DFT results

Crystal & Case & Theory & Remark & Quadrupole coupling C_Q of ¹⁷O [MHz] & Field-gradient asymmetry η \\
\hline
amorphous In-Ga-Zn oxide (In:Ga:Zn = 4:1:1) & O atom (bonded to 3 In and 1 Zn; 3.82 Å from the defect) at interstitial H (charge +1; as a hydroxyl; nearest metals Zn at 2.2 Å, Zn at 2.3 Å, In at 2.7 Å, In at 2.7 Å and In at 2.8 Å) & DFT-r2SCAN & such values missed their lab check; a learned potential made the glass; includes a lasting rearrangement of the glass & 3.88 & 0.24 \\